Simulation summary

Crystal, Space group, System, expt., Functional, Result
rock-salt lithium hydride, -, at a pressure of 5 GPa, "LiH (Fm-3m) at ambient pressure: shear modulus = 35.9 GPa (polycrystal, 298 K, 6Li isotope, ultrasound), Young's modulus = 79.3 GPa (polycrystal, 298 K, 7Li isotope, Voigt average of single-crystal constants, ultrasound), C11 = 66.8 GPa (single crystal, 298 K, 7Li isotope, adiabatic), C12 = 15.4 GPa (single crystal, 298 K, 7Li isotope, adiabatic), C44 = 46.37 GPa (single crystal, 298 K, 7Li isotope, adiabatic)", GGA-PBEsol, arithmetic mean of the Voigt and Reuss shear moduli 56.41 GPa; modulus of elasticity (Hill average) 125.6 GPa; elastic stiffness constant C11 132.2 GPa; elastic stiffness constant C12 15.06 GPa; elastic stiffness constant C44 55.02 GPa
hexagonal Ta2AsP, "P-6m2, hexagonal", -, -, PET-MAD-S 1.6 (machine-learned potential), arithmetic mean of the Voigt and Reuss shear moduli 105.1 GPa; modulus of elasticity (Hill average) 259.9 GPa; elastic stiffness constant C11 240.8 GPa; elastic stiffness constant C12 92.62 GPa; elastic stiffness constant C13 123.8 GPa; elastic stiffness constant C33 351.0 GPa